DFT results

Within RPBE ΔSCF on r2SCAN+rVV10 geometries, a C atom (bonded to 2 H, N and C; one of 4 alike) of intact adsorbed Zr(NEtMe)4 on distorted cubic TaN(100) without adsorbates (coverage 0.65 per nm²) (remark: its lab check passed, but had no case like this; the thin slab distorts; the surface is metastable, as it has a lower form; the slab is probably too thin, so it may be 0.4 eV off; the hole is probably overscreened in this small cell) is found to have a BE(C 1s) relative to the Fermi edge with single-line experimental calibration of 286.42 eV.
Within PBEsol ΔSCF on r2SCAN+rVV10 geometries, a C atom (bonded to 2 H and 2 C; one of 2 alike) of intact adsorbed BuSH on fluorinated monoclinic HfO2(-111), with 18.3 F per nm² (coverage 0.76 per nm²) (remark: its lab check passed, but had no case like this; the surface is metastable, as it has a lower form; a bond of the surface opens) is found to have a C 1s core ionization energy (relative to the vacuum level of the surface with no adsorbate, calibrated using one experimental peak) of 290.67 eV.
A C atom (bonded to H, O and 2 C) of intact adsorbed iPrOH on bare Pd(111) (coverage 0.95 per nm²) was studied in RPBE ΔSCF on r2SCAN+rVV10 geometries, where its BE(C 1s) relative to the Fermi edge with single-line experimental calibration equals 286.28 eV.
A C atom (in C12H10Co2O6; bonded to H, C and 2 Co) of reacted dicobalt hexacarbonyl tert-butylacetylene (rearranged) on bare Al(111) (coverage 0.91 per nm²) was studied in RPBE ΔSCF on r2SCAN+rVV10 geometries (remark: its lab check passed, but had no case like this; other products may be lower; a charge-transfer final state, so the main line may lie higher), where its BE(C 1s) relative to the Fermi edge with single-line experimental calibration equals 284.02 eV.